According to r²SCAN, tetragonal MgRuSi (space group I4mm) has a computed band gap of 0.0 eV.
At the HSE06 level, trigonal ordered PbBr₀.₅Cl₁.₅ (space group P3m1) shows a computed band gap of 3.6 eV.